Computed values

MeSH adsorbed on α-cristobalite SiO2(101) with 4.9 single silanols per nm², molecular adsorption, coverage 0.61 nm⁻²; ωB97M-V//r²SCAN+rVV10 (remark: the same calculation in r2SCAN+rVV10 missed its lab check); adsorption energy (negative if bound): -0.51 eV
acetone adsorbed on bare α-Al2O3(0001), coverage 0.73 per nm², intact; RPBE-D3//r²SCAN+rVV10; adsorption energy (negative if bound): -1.48 eV
butanal adsorbed on Ru(0001), with a full layer of H in fcc hollows, molecular adsorption, coverage 0.99 nm⁻²; rev-vdW-DF2 (remark: not checked against measurements; at best metastable, as a reacted form is lower in r2SCAN+rVV10); adsorption energy (negative if bound): -0.42 eV
SiMe2(NMe2)2 adsorbed on bare monoclinic HfO2(-111), molecular adsorption, coverage 0.76 nm⁻²; rev-vdW-DF2//r²SCAN+rVV10 (remark: not checked against measurements; at best metastable, as a reacted form is lower in r2SCAN+rVV10); adsorption energy (negative if bound): -1.48 eV
NO adsorbed on the clean anatase TiO2(101) surface, molecular adsorption, coverage 0.86 nm⁻²; r²SCAN+rVV10 (remark: not checked against measurements); adsorption energy (negative if bound): -0.47 eV
CH3F on the (111) surface of molybdenum; optB88-vdW//rev-vdW-DF2 (remark: the same calculation in rev-vdW-DF2 missed its lab check); adsorption energy (negative if bound): -0.44 eV; formation energy (against CH4(g), HF(g) and H2(g)): 0.63 eV
SiMe3(NMe2) adsorbed on Si(100)-(2×1), with one NH2 and one H on each dimer, and every NH2 on the same side of the row, coverage 0.85 per nm², intact; r²SCAN+rVV10 (remark: not checked against measurements); adsorption energy (negative if bound): -0.55 eV
AlH3(N(CH3)3) adsorbed on Al/Ni-terminated NiAl(110) precovered with 12.8 Al per nm², cell cross-section 0.94 nm^2; r²SCAN+rVV10//rev-vdW-DF2 (remark: the same calculation in rev-vdW-DF2 missed its lab check on clean surfaces); adsorption energy (negative if bound): -1.23 eV; change in adsorption energy from the clean surface (positive if weaker): 1.11 eV